Calculated properties

orthorhombic Hg$_2$MoO$_3$(SeO$_3$) (space group Pbcm) was studied in DFT (r2SCAN), where its electron density of states mass equals 1.6 m_e, its effective density of conduction states at 300 K equals 4.9e+19 per cm³, its distance to the next conduction band equals 0.00 eV, its hole mass equals 2.5 m_e, its hole density of states mass equals 4.4 m_e and its effective density of valence states at 300 K equals 2.3e+20 per cm³.
Within DFT (r2SCAN), tetragonal rubidium dihydrogen phosphate (space group I-42d) is found to have an electrons per atom (filled shells, O 2p) of 5.1 and a band centre from the valence band top (filled shells, O 2p) of -2.38 eV.
orthorhombic ZnScInS$_3$ (space group Cmcm) was studied in DFT (r2SCAN), where its electron density of states mass equals 3.3 m_e, its effective density of conduction states at 300 K equals 1.5e+20 per cm³, its distance to the next conduction band equals 0.00 eV, its hole mass equals 0.65 m_e, its hole density of states mass equals 0.74 m_e and its effective density of valence states at 300 K equals 1.6e+19 per cm³.
monoclinic Ti$_4$IrIn (space group C2/m) was studied in DFT (r2SCAN), where its mean Bader basin volume (Ti) equals 13.2 Å³, its mean Bader basin volume (Ir) equals 24.9 Å³ and its mean Bader basin volume (In) equals 22.9 Å³.
tetragonal ScPd$_4$CuGa$_2$ (space group P4/mmm) was studied in DFT (r2SCAN), where its quadrupole coupling size (Pd) equals 84.6 MHz, its highest NQR line (Pd) equals 22.9 MHz, its field gradient Vzz (Cu) equals 0.61 ×10²¹ V/m², its field gradient's asymmetry (Cu) equals 0.00, its quadrupole coupling size (Cu) equals 3.27 MHz and its highest NQR line (Cu) equals 1.63 MHz.
Within DFT (r2SCAN), hexagonal La$_2$NiGe$_3$ (space group P6/mmm) is found to have a colour CIELAB (L*) of 76, a colour CIELAB (a*) of -2, a colour CIELAB (b*) of 8 and a colour CIELAB (C*) of 9.
Within r2SCAN shifted to the HSE06 gap, monoclinic Li$_2$HgGeF$_8$ (space group C2/m) is found to have a refractive index at long wavelengths of 1.51, an electronic permittivity of 2.27, a refractive index at 589 nm of 1.52, a birefringence at long wavelengths of 0.081, a birefringence at 589 nm of 0.088 and a Abbe number of 65.
rhombohedral SmAm$_4$Se$_5$ (space group R-3m) was studied in r2SCAN+rVV10, where its volume equals 26.5 Å³/atom.
Within r2SCAN+rVV10, monoclinic C$_2$H$_8$I$_2$N$_4$S$_2$ (space group C2/c) is found to have an energy above hull of 88 meV/atom, a cohesive energy of 3.71 eV/atom, a density of 2.69 g/cm³ and a formation energy with spin-orbit coupling of -0.248 eV/atom.
weberite-type Na$_2$MgCrF$_7$ was studied in r2SCAN+U, where its nearest neighbours (Cr–F) equals 1.91 Å, its nearest neighbours (Mg–F) equals 1.92 Å and its nearest neighbours (Na–F) equals 2.21 Å.
tetragonal K$_4$Al$_2$Nb$_{11}$O$_{20}$F (space group I4/mmm) was studied in DFT (r2SCAN), where its electron mass (in the ab plane) equals 4.3 m_e and its electron mass (along c) equals 3.7 m_e.
Within DFT (r2SCAN), GeNb2O6 (space group C2/c) is found to have a mean electron effective mass of 1.90 m_e.